Calculated properties

According to r2SCAN, a Ti(Ga) center in CuAu-ordered AlAs2Ga in P-4m2, tetragonal (ordered alloy) (remark: the spin is unsure) has a no. of unpaired electrons for defect charge +1 of 0.0, a no. of unpaired electrons for defect charge 0 of 1, a no. of unpaired electrons for defect charge -1 of 2, a Ti local moment for q = 0 (PAW sphere) of 0.86 Bohr magnetons and a Ti local moment for q = -1 (PAW sphere) of 1.46 Bohr magnetons.
According to r2SCAN, an O atom (bonded to 2 In and 2 Zn; 2.69 Å from the defect) at an O vacancy holding one H (charge -1; as H on metal; the missing O was bonded to 1 In and 2 Ga; nearest metals Ga at 1.5 Å, Zn at 1.6 Å, Zn at 2.3 Å, Ga at 2.5 Å and Ga at 3.0 Å) in amorphous InGaZnO4 (remark: such values missed their lab check; a learned potential made the glass; metals trap two of the electrons, and in HSE06 such forms are almost never as stable as charge +1) has a ¹⁷O NMR quadrupolar coupling parameter C_Q of 2.49 MHz and an electric field gradient asymmetry parameter of 0.76.
At the ωB97X-D3(BJ) level, the gas-phase protolysis IrCp(CO)2 + HI → IrI(CO)2 + CpH shows a 298 K reaction entropy at 1 bar of 41.4 J/(mol K) and a zero-point vibrational energy contribution to the heat of reaction of 8.7 kJ mol⁻¹.
According to ωB97M-V/C-PCM//B3LYP-D4, the aqueous cleavage of the Si-H bond of Si(SiH3)3-H (a cluster model of silicon) by water (helped by H3PO4) (3 further explicit waters, etchant at 1 mol/L, direct path with no adduct) (remark: this method missed its lab check) has a ΔGRC relative to isolated reactants (T = 25 °C) of 35.0 kJ mol⁻¹, a transition-state Gibbs energy with respect to the separated reactants at 25 °C (Si-O bond forming, Si-H bond breaking, 4 hydrogen transfers) of 157.5 kJ mol⁻¹ and a ΔG(separated reactants → product complex) at 25 °C of -10.0 kJ mol⁻¹.